Calculations on pyrrole adsorbed on bare copper(111) (0.88 nm² cell) with r2SCAN+rVV10 yield a molecular adsorption energy (negative if bound) of -0.90 eV.